Calculated properties

Ba4Au2Br in R-3m, (0001) surface; r2SCAN (remark: on (0001), N next to Ba, H to Au and Ba); barrier to splitting adsorbed NH3 in r2SCAN: 1.07 eV; barrier to splitting gaseous NH3 in r2SCAN: 0.52 eV; energy of NH3's fragments side by side in r2SCAN: -1.29 eV; transition-state energy for splitting NH3 in r2SCAN: 0.52 eV
CaMgGe in Pnma, (101) surface; r2SCAN (remark: on (101), N next to Ca, H to Ca and Ge); barrier to splitting adsorbed NH3 in r2SCAN: 0.73 eV; transition-state energy for splitting NH3 in r2SCAN: -0.17 eV